Simulation summary

compound	symmetry	system	theory	remark	result
rhombohedral ordered CdS0.5Se0.5 (11-20)	R-3m	5.9 Å thick film	PBEsol	-	nearest-neighbor distance averaged over all atoms 2.689 Å; film thickness measured between the outermost atomic centers 3.969 Å; minimum atomic pair distance r_min 2.644 Å
tetragonal As2CoLi2Mn (001)	P-4m2	12.5 Å thick film	PBE	doubtful	nearest-neighbor distance averaged over all atoms 2.500 Å; film thickness measured between the outermost atomic centers 10.18 Å; minimum atomic pair distance r_min 2.389 Å
rhombohedral CoGeNiSi3 (11-20)	R3m	7.7 Å thick film	PBE	-	nearest-neighbor distance averaged over all atoms 2.341 Å; film thickness measured between the outermost atomic centers 6.201 Å; minimum atomic pair distance r_min 2.310 Å
orthorhombic NiSi2Ti (100)	Pmn21	5.7 Å thick film	PBEsol	-	nearest-neighbor distance averaged over all atoms 2.393 Å; film thickness measured between the outermost atomic centers 4.067 Å; minimum atomic pair distance r_min 2.287 Å
HfNCl	R-3m	sheet, 1 layer	PBE+D3(BJ)	-	nearest-neighbor distance averaged over all atoms 2.317 Å; separation of the outermost nuclei along the surface normal 6.224 Å; unit-cell parameter a 3.564 Å
Hf2Se3S	-	sheet	PBE	-	nearest-neighbor distance averaged over all atoms 2.628 Å; separation of the outermost nuclei along the surface normal 3.192 Å; unit-cell parameter a 7.469 Å; average nearest-neighbor distance around Hf (CN = 6) 2.652 Å
BCSc	-	(11-20)-cut slab, ~7 Å thick, outermost Sc replaced by Y	PBEsol	-	nearest-neighbor distance averaged over all atoms 1.887 Å; separation of the outermost nuclei along the surface normal 6.640 Å; substituent–host nearest-neighbor distance in the film 2.510 Å
trigonal Pb2SeSnTe2 (10-10)	P-3m1	7.7 Å thick film	PBEsol	-	nearest-neighbor distance averaged over all atoms 2.932 Å; film thickness measured between the outermost atomic centers 7.180 Å; minimum atomic pair distance r_min 2.844 Å
Cs2SiF6	Fm-3m	(110) surface, 12.5 Å film	PBEsol	-	nearest-neighbor distance averaged over all atoms 2.017 Å; film thickness measured between the outermost atomic centers 11.64 Å; minimum atomic pair distance r_min 1.700 Å
Co2GeSi	P21	(001) surface, 9.0 Å film	r²SCAN	-	nearest-neighbor distance averaged over all atoms 2.274 Å; film thickness measured between the outermost atomic centers 8.290 Å; minimum atomic pair distance r_min 2.202 Å
ilmenite LiNbO3 (0001)	-	18.9 Å thick film	PBEsol	-	nearest-neighbor distance averaged over all atoms 1.925 Å; film thickness measured between the outermost atomic centers 17.14 Å; minimum atomic pair distance r_min 1.881 Å
hexagonal CoTe (10-10)	P63/mmc	10.0 Å thick film	PBEsol	-	nearest-neighbor distance averaged over all atoms 2.511 Å; film thickness measured between the outermost atomic centers 8.739 Å; minimum atomic pair distance r_min 2.472 Å
orthorhombic Ge4Si2Ta3 (001)	C222	13.4 Å thick film	PBEsol	-	nearest-neighbor distance averaged over all atoms 2.613 Å; film thickness measured between the outermost atomic centers 11.45 Å; minimum atomic pair distance r_min 2.520 Å
Nb2O5	Pmmn	(010) surface, 12.9 Å film	PBEsol	-	nearest-neighbor distance averaged over all atoms 1.865 Å; film thickness measured between the outermost atomic centers 10.97 Å; minimum atomic pair distance r_min 1.791 Å
GeBi2Te4	R-3m	sheet, 1 layer	rev-vdW-DF2	-	nearest-neighbor distance averaged over all atoms 3.038 Å; separation of the outermost nuclei along the surface normal 11.07 Å; unit-cell parameter a 4.333 Å
tetragonal InN4ScY2 (100)	I4/mmm	4.8 Å thick film	PBE	-	nearest-neighbor distance averaged over all atoms 2.234 Å; film thickness measured between the outermost atomic centers 2.500 Å; minimum atomic pair distance r_min 2.109 Å
monoclinic Ge2N4Si (010)	P21/m	6.1 Å thick film	PBEsol	-	nearest-neighbor distance averaged over all atoms 1.737 Å; film thickness measured between the outermost atomic centers 5.127 Å; minimum atomic pair distance r_min 1.634 Å
tetragonal LaNbO8Si2 (100)	I-4m2	6.9 Å thick film	PBE	-	nearest-neighbor distance averaged over all atoms 1.739 Å; film thickness measured between the outermost atomic centers 6.007 Å; minimum atomic pair distance r_min 1.589 Å
monoclinic O2PbSn	P21/m	2D sheet, number of layers: 2	rev-vdW-DF2	-	nearest-neighbor distance averaged over all atoms 2.222 Å; separation of the outermost nuclei along the surface normal 7.574 Å; mean spacing of neighbouring layers 5.074 Å
monoclinic CaCdI4	P2/m	2D sheet, number of layers: 3	PBE+D3(BJ)	-	nearest-neighbor distance averaged over all atoms 3.038 Å; separation of the outermost nuclei along the surface normal 17.42 Å; mean spacing of neighbouring layers 6.909 Å
monoclinic Cl3Y	C2/m	2D sheet, layer number N = 1	PBE+D3(BJ)	-	nearest-neighbor distance averaged over all atoms 2.640 Å; separation of the outermost nuclei along the surface normal 2.975 Å; unit-cell parameter a 6.810 Å
hexagonal BiClTe	P63mc	2D sheet, number of layers: 2	PBE+D3(BJ)	-	nearest-neighbor distance averaged over all atoms 2.967 Å; separation of the outermost nuclei along the surface normal 9.704 Å; mean spacing of neighbouring layers 6.298 Å
trigonal CoCuNi (11-20)	P3m1	3.8 Å thick film	PBE	-	nearest-neighbor distance averaged over all atoms 2.370 Å; film thickness measured between the outermost atomic centers 2.502 Å; minimum atomic pair distance r_min 2.195 Å
CdZnS2	R3m	(11-20) surface, 3.9 Å film	PBEsol	-	nearest-neighbor distance averaged over all atoms 2.297 Å; film thickness measured between the outermost atomic centers 2.548 Å; minimum atomic pair distance r_min 2.240 Å
rhombohedral BiKS2 (11-20)	R-3m	4.2 Å thick film	PBE	-	nearest-neighbor distance averaged over all atoms 2.696 Å; film thickness measured between the outermost atomic centers 2.306 Å; minimum atomic pair distance r_min 2.544 Å
monoclinic Hg6SeTe5 (010)	Cm	6.8 Å thick film	PBEsol	-	nearest-neighbor distance averaged over all atoms 2.728 Å; film thickness measured between the outermost atomic centers 4.939 Å; minimum atomic pair distance r_min 2.646 Å
CoHf	-	(110)-cut slab, with a thickness of about 9 Å	PBEsol	doubtful	nearest-neighbor distance averaged over all atoms 2.581 Å; separation of the outermost nuclei along the surface normal 6.676 Å
zinc-blende CdSe (110)	F-43m	11.0 Å thick film	PBE	-	nearest-neighbor distance averaged over all atoms 2.644 Å; film thickness measured between the outermost atomic centers 9.137 Å; minimum atomic pair distance r_min 2.615 Å
rhombohedral GaInSSe	R3m	2D sheet, number of layers: 3	PBE+D3(BJ)	-	nearest-neighbor distance averaged over all atoms 2.507 Å; separation of the outermost nuclei along the surface normal 21.02 Å; mean spacing of neighbouring layers 8.004 Å
hexagonal CoZn (11-20)	P-6m2	3.8 Å thick film	PBEsol	-	nearest-neighbor distance averaged over all atoms 2.363 Å; film thickness measured between the outermost atomic centers 2.725 Å; minimum atomic pair distance r_min 2.156 Å
CuO2Zn	-	(110)-cut slab, ~8 Å thick ({110} of the parent tetragonal lattice), outermost Cu replaced by Mg	PBEsol	-	nearest-neighbor distance averaged over all atoms 1.928 Å; separation of the outermost nuclei along the surface normal 4.843 Å; substituent–host nearest-neighbor distance in the film 1.962 Å
monoclinic P2Pb2S7 (001)	C2	21.8 Å thick film	PBEsol	-	nearest-neighbor distance averaged over all atoms 2.170 Å; film thickness measured between the outermost atomic centers 20.47 Å; minimum atomic pair distance r_min 1.965 Å